As1 Nb4 P3 in Pc, neutral phosphorus vacancy (site 2 of 3), 32-atom host supercell, chemical potentials taken from the elemental phases by r²SCAN+D3(BJ)-ATM → E<sub>form</sub> 4.7 eV
CsZn2BO3Cl2 in R32, N substituting for O, 1 in 12 by DFT-r2SCAN → ΔE<sub>sub</sub> 4.6 eV